First-principles data

| formula | symmetry | method | remark | excess enthalpy over a mechanical mixture of Cm Mo3S2Se4 and Cm Mo3Te2Se4 [meV per atom] |
|---|---|---|---|---|
| Mo3TeSSe4 | No. 8 | PET-MAD-S 1.6 (machine-learned potential) | doubtful: it includes the strain energy of another functional's geometry | -0.935 |